DFT results

MACE-MPA-0+D3(BJ) (machine-learned potential) predicts that W2Mo3S6Se4 [Cm] has a B_0 of 71 GPa.
MACE-MPA-0 (machine-learned potential) predicts that FePtCu2 [P4mm] has a B_0 of 164 GPa.